With r²SCAN+rVV10, we obtain for a neutral S atom on P's site in GaP(001) 2×2 surface under H coverage (every dimer bearing a single H, lateral cell area of 1.18 nm²) (remark: this method missed its lab check; includes a rearrangement of the surface) a segregation energy from the ninth atomic layer to the top atomic layer (a covered site) (negative if favourable) of -0.64 eV, a segregation energy from the ninth atomic layer to the top atomic layer (a threefold site next to one anion) (negative if favourable) of -1.00 eV, an E_seg from atomic layer 9 to atomic layer 3 (negative if favourable) of -0.30 eV and a segregation energy, atomic layer 9 → atomic layer 5 (negative values favor segregation) of -0.06 eV.